[r2SCAN+rVV10] a 4-atom Au cluster on TiN(111), with a full layer of F in the places of the next N, lowest flat-lying form (remark: an idealized termination): shortest Au-Au distance within the cluster = 2.61 Å, shortest distance to a surface F atom = 3.15 Å, net Bader charge on the cluster = 0.00 e, net Hirshfeld spin moment on the cluster = 0.0 μB, adhesion energy against the free cluster frozen in this shape (positive if bound) = 0.74 eV